Crystal & Case & Functional & Remark & Result \\
\hline
amorphous SiO2 with 4.1 OH/nm² & reaction O-H* + Si(NCO)4 → O-Si(NCO)3* + HNCO, at a gas pressure of 10 Pa, in a 1.45 nm² simulation cell & transition-state theory on rev-vdW-DF2//r2SCAN+rVV10 & this method missed its lab check on sticking probabilities; one patch of a glass that a learned potential made; the adsorbed and transition states count from slightly different forms of the surface; the slab has a lower form & Arrhenius activation energy of the reaction from the adsorbed state at 250 °C 1.12 eV; log10 of the rate constant from the adsorbed state in s⁻¹ at 250 °C 1.4 \\
bare Ru(0001) surface & reaction RuCp2 → C10H9Ru* + H* (by C-H scission; RuCp2 = bis(cyclopentadienyl)ruthenium) at a full inhibitor layer of acetylacetone (enol) (bound by Hacac → C5H7O2* + ½ H2; 2.5 per nm²), at a gas pressure of 10 Pa, in a 1.57 nm² simulation cell & transition-state theory on r2SCAN+rVV10 & not checked against measurements; the inhibitors move aside, over an unknown barrier; with estimated vibrations & Arrhenius activation energy of the reaction from the adsorbed state at 250 °C 1.23 eV; log₁₀ of the Arrhenius prefactor for the surface reaction starting from the adsorbed state, in s⁻¹, at 250 °C 12.1; log10 of the rate constant from the adsorbed state in s⁻¹ at 250 °C 0.2; base-10 logarithm of the reverse rate coefficient in s⁻¹ at 250 °C 9.6; log10 of the reaction probability at 250 °C -9.2 \\
amorphous Si3N4 with 4.3×10¹⁴ cm⁻² NH2 and 4.3×10¹⁴ cm⁻² NH & reaction NH2* + MeSH → SMe* + NH3 (MeSH = methanethiol), at a gas pressure of 10 Pa, in a 1.16 nm² simulation cell & transition-state theory on r2SCAN+rVV10 & this method missed its lab check on sticking probabilities; its edge-sharing tetrahedra may be unusually reactive; one patch of a glass that a learned potential made; the slab has a lower form & Arrhenius activation energy of the reaction from the adsorbed state at 250 °C 1.18 eV; log₁₀ of the Arrhenius prefactor for the surface reaction starting from the adsorbed state, in s⁻¹, at 250 °C 11.8; log10 of the rate constant from the adsorbed state in s⁻¹ at 250 °C 0.4; base-10 logarithm of the reverse rate coefficient in s⁻¹ at 250 °C 0.4; log10 of the reaction probability at 250 °C -10.6 \\
bare Cu(111) surface & reaction Ru(EtCp)2 → C14H17Ru* + H* (by C-H scission; Ru(EtCp)2 = bis(ethylcyclopentadienyl)ruthenium) at a full inhibitor layer of pyrrole (bound by pyrrole → C4H4N* + ½ H2; 4.0 per nm²), less one molecule per cell,, at a gas pressure of 10 Pa, in a 1.48 nm² simulation cell & transition-state theory on r2SCAN+rVV10 & not checked against measurements; with estimated vibrations & Arrhenius activation energy of the reaction from the adsorbed state at 250 °C 1.46 eV; log₁₀ of the Arrhenius prefactor for the surface reaction starting from the adsorbed state, in s⁻¹, at 250 °C 13.9; log10 of the rate constant from the adsorbed state in s⁻¹ at 250 °C -0.2; base-10 logarithm of the reverse rate coefficient in s⁻¹ at 250 °C 9.9; log10 of the reaction probability at 250 °C -8.8 \\